* Pt7Cu (space group Fm-3m), lead substitutional on platinum (Pb_Pt) (next to 2 Cu and 10 Pt), 14.3% Pb doping: r2SCAN+rVV10 DOS within ~0.4 eV of EF 0.670 states/eV per atom